Formula & Case & Theory & Remark & Electric quadrupole coupling constant C_Q of the O-17 nucleus [MHz] \\
\hline
amorphous InGaZnO4 & O atom (bonded to 2 In and 1 Ga; 3.07 Å from the defect) at an O vacancy (charge 0; the missing O was bonded to 1 In, 1 Ga and 1 Zn; nearest metals In at 1.6 Å, Ga at 1.7 Å, Zn at 2.2 Å, Zn at 3.0 Å and Ga at 3.6 Å) & HSE06 on r²SCAN geometries & such values missed their lab check; a learned potential made the glass & 5.07 \\